Simulation summary

transition-state theory on r2SCAN+rVV10 run on clean Ru(0001), reaction [CHO2]* + Ru(EtCp)2 → EtCp* + [CHO2]Ru(EtCp)* (Ru(EtCp)2 = bis(ethylcyclopentadienyl)ruthenium) at a full inhibitor layer of HCOOH (bound by HCOOH → CHO2* + ½ H2; 7.6 per nm²), 10 Pa gas pressure, 1.57 nm² cell (remark: not checked against measurements; from a constrained structure, not a true saddle; its electronic state is in doubt; the final products' energy is unknown; with estimated vibrations) finished: lg(r_net / s⁻¹) per site, competing pathways excluded, T = 150 °C = -47.5, lg(r_net / s⁻¹) per site, competing pathways excluded, T = 250 °C = -38.8, lg(r_net / s⁻¹) per site, competing pathways excluded, T = 350 °C = -32.8